- CuZnW2O8 [P1]: r2SCAN and HSE06 largest shear thickness coupling k2 16.6 %, largest clamped film e31f 1.76 C/m², largest harvesting figure 18.6 GPa
- CuAu-ordered CuAlS2: r²SCAN largest shear thickness coupling k2 0.3 %, largest clamped film e31f 0.12 C/m², largest harvesting figure 0.2 GPa
- In2AlSb3 [I-4m2]: r2SCAN+rVV10 and r2SCAN largest shear thickness coupling k2 0.2 %, largest clamped film e31f 0.10 C/m², largest harvesting figure 0.1 GPa
- V6O5F19 [Cm]: r2SCAN+U+rVV10 and HSE06 largest shear thickness coupling k2 44.5 %, largest clamped film e31f 1.47 C/m², largest harvesting figure 13.7 GPa
- MgCoFe4O8 [R3m]: r2SCAN+U and HSE06 largest shear thickness coupling k2 0.2 %, largest clamped film e31f 0.21 C/m², largest harvesting figure 0.32 GPa
- Ca2AlVO5 [Cm]: r2SCAN+U and HSE06 largest shear thickness coupling k2 2.1 %, largest clamped film e31f 0.86 C/m², largest harvesting figure 4.2 GPa
- ordered Mg0.5Hg0.25Zn0.25S [I-42m]: r²SCAN largest shear thickness coupling k2 3.7 %, largest clamped film e31f 0.34 C/m², largest harvesting figure 1.4 GPa
- 15R-ZnS: r²SCAN largest shear thickness coupling k2 0.6 %, largest clamped film e31f 0.18 C/m², largest harvesting figure 0.4 GPa
- Sr7H12Cl2 [P-6]: r²SCAN largest shear thickness coupling k2 0.6 %, largest clamped film e31f 0.15 C/m², largest harvesting figure 0.28 GPa
- SrGe2P2 [P4_2mc]: r²SCAN largest shear thickness coupling k2 0.4 %, largest clamped film e31f 0.18 C/m², largest harvesting figure 0.18 GPa
- InCrVF6 [P312]: r2SCAN+U and HSE06 largest shear thickness coupling k2 0.9 %, largest clamped film e31f 0.16 C/m², largest harvesting figure 0.37 GPa
- CuGaSeS [I2_12_12_1]: r²SCAN largest shear thickness coupling k2 0.0 %, largest clamped film e31f 0.03 C/m², largest harvesting figure 0 GPa
- NH3 [P213]: r2SCAN+rVV10 and r2SCAN largest shear thickness coupling k2 10.5 %, largest clamped film e31f 0.18 C/m², largest harvesting figure 1.1 GPa
- La3InS6 [P21212]: r²SCAN largest shear thickness coupling k2 1.0 %, largest clamped film e31f 0.35 C/m², largest harvesting figure 0.69 GPa
- Cs2Mo3O9(TeO3) [P6_3]: r²SCAN largest shear thickness coupling k2 14.6 %, largest clamped film e31f 0.57 C/m², largest harvesting figure 3.3 GPa
- Sn2IF3 [C222_1]: r²SCAN largest shear thickness coupling k2 0.2 %, largest clamped film e31f 0.13 C/m², largest harvesting figure 0.05 GPa
- Ca2MgBiSb [Cmc2_1]: r2SCAN+rVV10 and r2SCAN largest shear thickness coupling k2 11.5 %, largest clamped film e31f 1.03 C/m², largest harvesting figure 4.4 GPa
- TiMnCoSi [F-43m]: r²SCAN largest shear thickness coupling k2 0.7 %, largest clamped film e31f 0.77 C/m², largest harvesting figure 1.3 GPa
- Sr4LaMn5O13 [Pm]: r2SCAN+U and HSE06 largest shear thickness coupling k2 0.1 %, largest clamped film e31f 0.14 C/m², largest harvesting figure 0.11 GPa
- V3O5F [Pmn2_1]: r2SCAN+U and HSE06 largest shear thickness coupling k2 6.2 %, largest clamped film e31f 0.87 C/m², largest harvesting figure 3.7 GPa
- SrAg2SiSe4 [I222]: r2SCAN+rVV10 and r2SCAN largest shear thickness coupling k2 0.1 %, largest clamped film e31f 0.10 C/m², largest harvesting figure 0.08 GPa
- SrTaO2N [Cc]: r²SCAN largest shear thickness coupling k2 18.8 %, largest clamped film e31f 4.95 C/m², largest harvesting figure 24.2 GPa
- Mg2ZnSe2S [Cmc2_1]: r²SCAN largest shear thickness coupling k2 4.3 %, largest clamped film e31f 0.40 C/m², largest harvesting figure 2.2 GPa
- TiFeRuGe [F-43m]: r²SCAN largest shear thickness coupling k2 0.0 %, largest clamped film e31f 0.11 C/m², largest harvesting figure 0.03 GPa